We ran DFT (r2SCAN) on a tin substitutional on silicon (Sn_Si) in ZrCo3Si2 [P6/mmm] (1 out of 12) and found that its ΔE_sub is 2.81 eV.

When a hafnium substitutional on tantalum (Hf_Ta) in TaCuGa2 [P4/mmm] (1 out of 8) is calculated with r2SCAN+SOC (remark: doubtful: it includes the strain energy of another functional's geometry), the ΔE_sub is -0.90 eV.

When Zr substituting for Nb (4-fold site) in SrNb5O8 [P4/m] (1 in 10) is calculated with hybrid DFT (HSE06), the ΔE_sub is 0.37 eV.

When a copper substitutional on gold (Cu_Au) in WPt6Au [P4/mmm] (1 out of 4) is calculated with SevenNet-0 (machine-learned potential), the ΔE_sub is -0.43 eV.

When an yttrium substitutional on strontium (Y_Sr) in SrZnSb2 [P4/nmm] (1 out of 8) is calculated with optB88-vdW (remark: doubtful: it includes the strain energy of another functional's geometry), the ΔE_sub is 0.23 eV.

When a gold substitutional on copper (Au_Cu) (site 1 of 2) in LaCu6In6 [C2/m] (1 out of 12) is calculated with PET-OMat-S (machine-learned potential), the ΔE_sub is -0.55 eV.

We ran AM05 on a silicon substitutional on phosphorus (Si_P) (site 2 of 3) in Ga7NP3As3 [Cm] (1 out of 9) (remark: doubtful: it includes the strain energy of another functional's geometry) and found that its ΔE_sub is 1.63 eV.

When a cobalt substitutional on rhodium (Co_Rh) (12-fold site) in Rh3CuGa4 [C2/m] (1 out of 12) is calculated with DFT (r2SCAN), the ΔE_sub is 1.12 eV.

When a silicon substitutional on oxygen (Si_O) (next to 4 Ca) in Ca2Nb2O7 [Fd-3m] (1 out of 28) is calculated with MACE-MPA-0 (machine-learned potential), the ΔE_sub is 9.12 eV.

When Pt substituting for Rh in MgRh2 [Fd-3m] (1 in 16) is calculated with DFT-PBEsol, the ΔE_sub is -0.67 eV.

We ran DFT-PBEsol on a chlorine substitutional on carbon (Cl_C) in MgHf2C [R3m] (1 out of 7) and found that its ΔE_sub is 1.42 eV.

When a tin substitutional on aluminum (Sn_Al) in ScW2Al4 [I4/mmm] (1 out of 16) is calculated with mBEEF (remark: doubtful: it includes the strain energy of another functional's geometry), the ΔE_sub is 0.88 eV.